r2SCAN on HSE06 geometries predicts that F on O's site next to Sc on Mg's site in MgO [Fm-3m] (charge 0, spin 1, about Cs symmetry, nucleus: O with 5 Mg at 2.05 to 2.11 Å and 1 Sc at 2.26 Å, 2.26 Å from the atom with the most spin) (remark: the ground state is unsure; in a test radical the isotropic part was over 25% off the all-electron value) has a ¹⁷O hyperfine coupling (A_xx + A_yy + A_zz)/3 of -9.51 MHz and an axial component of the ¹⁷O hyperfine tensor, (A∥ − A_iso)/2 of -0.84 MHz.
r2SCAN+rVV10 predicts that the reaction Si-O + H2 → Si-H + H-O of one molecule with one Si-O bond in densified amorphous SiO2 (at one 1.61 Å bond picked as typical, with the attacked Si bonded to 4 O, and the leaving O to 2 Si at an angle of 142° to the bond, at the transition state) (remark: the glass is a bond-switching model) has a ν_imag (rest of the glass frozen) of 676 cm^-1, a d(Si–O) between the attacked and leaving atoms of 1.85 Å, a Si–H distance (attacked atom to the molecule's attacking atom) of 1.63 Å, a distance between the attacking H of the molecule and the transferred H of 1.23 Å and an interatomic distance between the departing O and the migrating H of 1.08 Å.
PBEsol predicts that the band of the skeletal bend at N bonded to two C and Ge (mixed with the skeletal bend at Ge bonded to three Ge and N; the higher in wavenumber of 2 such; one mode per cell) at the reacting site after the step Ge-H* + Hf(NEtMe)4 → Ge-NEtMe* + HfH(NEtMe)3 on H–Ge(100)(2×1) with one Ge–H bond per dimer atom (computational cell 1.3 nm² in area) (remark: not checked against measurements; the product may have lower forms; rough, from few k-points) has an infrared intensity per cell, sum of the two in-plane polarizations of 38 km/mol.
HSE06 ΔSCF on r2SCAN+rVV10 geometries gives a Cl atom (in Cl3Ge; bonded to Ge) of reacted GeCl4 (split into Cl3Ge (on Hf and O) and Cl (on Hf)) on bare monoclinic HfO2(-111) (coverage 0.76 per nm²) (remark: not checked against measurements; other products may be lower) a Cl 2p3/2 XPS chemical shift referenced to the Cl atom bonded to Ge in the free GeCl4 molecule of -0.83 eV.
r2SCAN predicts that Ir on C's site in Si2CN4 [Aea2] has a nearest-neighbor Ir-N distance (charge state +2) of 1.71 Å, a displacement of Ir from the lattice site in charge state +2 of 1.09 Å, a nearest-neighbor Ir-N distance (charge state +1) of 1.72 Å, a displacement of Ir from the lattice site in charge state +1 of 0.87 Å, a nearest-neighbor Ir-N distance (charge state 0) of 1.73 Å and a displacement of Ir from the lattice site in charge state 0 of 1.17 Å.
HSE06 gives gallium vacancy in the vicinity of the interface between a pseudomorphic Al0.25Ga0.75N layer and GaN(0001) (1.0 Å from interface 2 into the Al0.25Ga0.75N facing the N-polar (000-1) face of GaN, bonded to 4 N) (remark: one site in one model; this method missed its lab check) a vertical trap level above E_V of GaN, charge state 0 → -1 of 1.95 eV, a Franck-Condon shift in the final state of the 0 → -1 charge transition of 0.60 eV, a vertical trap level above E_V of GaN, charge state -1 → 0 of 0.87 eV, a Franck-Condon shift in the final state of the -1 → 0 charge transition of 0.49 eV and a ΔQ (0/-1) of 1.7 amu^½ Å.
B2GP-PLYP-D3(BJ)//ωB97X-D3(BJ) predicts that the gas-phase dissociative ionization e⁻ + NbCl5(NCMe) → NbCl4(NCMe)⁺ + Cl + 2 e⁻ (NCMe: acetonitrile) (remark: not checked against measurements) has a thermochemical onset at 0 K of 9.91 eV.
HSE06-D3(BJ)//r2SCAN+rVV10 predicts that the reaction Sn* + 4 F* + 2 HBr(g) → Sn vacancy + SnF2Br2(g) + 2 HF(g) at a top Sn atom (originally bonded to 5 O and 1 F) on fluorinated rutile SnO2(110) (9.3 F/nm²) (periodic surface cell, 1.29 nm² in area) (remark: r2SCAN+rVV10 missed its lab check on which materials etch; sensitive to the slab's thickness) has a total reaction energy per atom removed of 4.37 eV.
r2SCAN+rVV10//rev-vdW-DF2 gives SiH3N(CH3)2 on Ni/Si-terminated NiSi(111) with 2.6 preadsorbed PF3 per nm² (slab area 1.16 × 10⁻¹⁴ cm² per cell) (remark: the same calculation in rev-vdW-DF2 missed its lab check on clean surfaces; the layer rearranges into a higher form than its reference, and a lower one may exist; an adsorbed state may be short-lived) an E_ads (negative if bound) of -1.42 eV.
r2SCAN-D4/SMD//B3LYP-D4 gives the aqueous cleavage of the Ga-O bond of Ga(OH)2(H2O)-OSn(OH)3 (a cluster model of an oxide of In, Ga, Zn or Sn, such as IGZO or ITO) by acid hydrolysis with H3O⁺ (3 further explicit waters, etchant at 1 mol/L, hydrolysis) (remark: this method missed its lab check; a structure keeps a stray imaginary mode; includes the metal's uptake of water; the metal may hold too few waters; forms with a further bridge, which can be much lower, were left out) a G_rel of the reactant complex (RC) at 25 °C, with the infinitely separated reactants set to zero of -84.6 kJ/mol.
r2SCAN+rVV10 predicts that Si0.5Ge0.5(100) p(2×2) buckled-dimer surface with 8.2 Br atoms nm⁻² adsorbed on the initially clean surface (periodic surface cell, 1.23 nm² in area) (remark: a rebuilt layer, which a real surface needn't reach; one random arrangement of the alloy) has an initial mean Bader charge of surface Si later bonded to 1 added Br of 0.06 e and a mean net atomic charge (Bader) after modification, surface Si with 1 added Br neighbours of 0.65 e.
optB86b-vdW gives bilayer α-In2Se3-type In2Te3 with both fourfold sides at the interface, sliding from AcBbA BcCaB to AcBbA CaAbC stacking (site order: bottom to top, uppercase = anion) (remark: not checked against measurements) a monolayer 2D elastic constant C11 of 53.6 N/m and a monolayer 2D elastic constant C12 of 22.2 N/m.